First-principles data

Ga<sub>3</sub>Cd<sub>2</sub>LiSc<sub>6</sub> (Immm) was studied in r²SCAN, where its formation energy per atom equals -0.47 eV atom⁻¹.
Within PBEsol+DMFT, Ni<sub>3</sub>PtS<sub>6</sub> (R3) is found to have a largest persistent d-electron local moment in the paramagnet of 0.212 μ_B, a highest instantaneous on-site magnetic moment of the d electrons of 1.069 μ_B and a quasiparticle mass enhancement factor m*/m<sub>b</sub> of 1.271.